Simulation summary

grain boundary diffusion of Pd along the Σ5 (310)[001] symmetric tilt grain boundary in fcc Au | RPBE (remark: the same calculation in r2SCAN missed its lab check) | migration energy of the Pd–vacancy pair on Au sites along [001] 0.64 eV | migration energy of the Pd–vacancy pair on Au sites along [1-30] 0.64 eV